Calculated properties

When a Ga atom (bonded to 4 O; 3.60 Å from the defect) at an O vacancy holding one H (charge -1; as H on metal; the missing O was bonded to 2 Ga and 1 Zn; nearest metals Zn at 1.4 Å, Ga at 1.4 Å, Ga at 2.0 Å, Zn at 3.4 Å and Zn at 3.7 Å) in amorphous InGaZnO4 (cooled at 3 K/ps) is calculated with r2SCAN (remark: not checked against measurements; a learned potential made the glass; it may ionize in a larger cell; metals trap two of the electrons, and in HSE06 such forms are almost never as stable as charge +1; without the cell's charged background, about 0.2 eV higher per unit of positive charge; with the core hole its sign may differ), the initial-state Ga 1s core-level binding energy shift relative to the Ga average in the defect-free film is 0.19 eV and the initial-state gallium 1s core-electron binding energy minus that of the same atom without the defect is -0.04 eV. When S substituting for Si at the coincidence interface of tetragonal MoSi2(110) with two sheets of graphene (interfacial area of 0.71 nm² per solute, 4:13 surface-cell matching, rotated 13.9°, strains of 2.1% and 1.8% applied to the graphene) is calculated with RPBE+D4 (remark: not checked against measurements; an idealized interface, with no sites tried inside the graphene; the solute relaxes over 1 Å off that site), the impurity segregation energy at the most favourable site with respect to a substitutional lattice site in bulk MoSi<sub>2</sub> (negative = exothermic) is -1.49 eV. When the reaction Ga(CH3)3(g) + H* → Ga(CH3)2* + CH4(g) (exchange with a surface group; the molecule's C atom bonds to the surface group's H atom, and the rest of the molecule stays on the surface) at a surface N atom on H-covered GaN(000-1) (H on three top atoms in four, 1.05 nm² cell) is calculated with ωB97M-V//r2SCAN+rVV10 (remark: not checked against measurements), the adsorption energy before reaction, E(adsorbed) − E(separated) is -1.83 eV, the E(separated products) − E(separated reactants) is -0.98 eV, the reaction energy from separated reactants to adsorbed products, before desorption is -1.18 eV and the desorption energy E<sub>des</sub> (gaseous product) is 0.19 eV. We ran ωB97M-V//r2SCAN+rVV10 on PH3 adsorbed on α-cristobalite SiO2(101) with 4.9 F per nm² (coverage 0.61 per nm², intact) (remark: not checked against measurements) and found that its E<sub>ad</sub> (negative values indicate attraction to the surface) is -0.26 eV. When aqueous-phase HF<sub>2</sub>⁻ attack cleaving the Si–O linkage of a Si(OH)<sub>3</sub>-OB(OH)<sub>2</sub> cluster representing borosilicate glass (3 added explicit waters, c(etchant) = 1 mol/L, along the associative path) is calculated with r2SCAN-D4/SMD//B3LYP-D4 (remark: this method missed its lab check), the complexation free energy at 25 °C (reactant complex minus separated reactants) is -4.3 kJ mol⁻¹, the Gibbs free energy of the first transition state (Si-F bond formation) relative to the separated reactants at 25 °C is 27.8 kJ mol⁻¹, the relative free energy ΔG of the adduct IM1 at 25 °C (separated reactants taken as zero) is 12.5 kJ mol⁻¹, the ΔG(separated reactants → TS2) at 25 °C (H transfer) is 19.1 kJ mol⁻¹, the ΔG(separated reactants → adduct Int2) at 25 °C is 17.3 kJ mol⁻¹ and the relative Gibbs energy of TS3 (Si-O scission, 25 °C, separated reactants = 0) is 26.0 kJ mol⁻¹. We ran transition-state theory on HSE06-D3(BJ)//r2SCAN+rVV10 on the reaction O-H* + Ti(NMe2)4 → O-Ti(NMe2)3* + HNMe2 (Ti(NMe2)4 = tetrakis(dimethylamido)titanium) on amorphous HfO<sub>2</sub> surface with an OH density of 6.7 nm⁻² (1.19 nm² surface unit cell, gas-phase pressure of 10 Pa) (remark: r2SCAN+rVV10 missed its lab check on sticking probabilities; includes a rearrangement of the surface; one patch of a glass that a learned potential made; other bonds change too) and found that its Arrhenius E<sub>a</sub> of the reaction from the adsorbed state at 250 °C is 0.08 eV and its log10 of the rate constant from the adsorbed state in s⁻¹ at 250 °C is 11.8. We ran rev-vdW-DF2 on atomic Cl adsorbed on bare TiN(111), ending in Ti (coverage 1.08 per nm²) and found that its shortest Cl(adsorbate)-Ti(surface) bond length is 2.50 Å. When an isolated pair of neutral P and Cr atoms (lowest electronic state found, relative to the separate atoms) is calculated with scalar-relativistic MP2 (remark: not checked against measurements; less sure, as one determinant describes the pair poorly), the potential energy of interaction with the atoms 1.1 Å apart is 39.56 eV.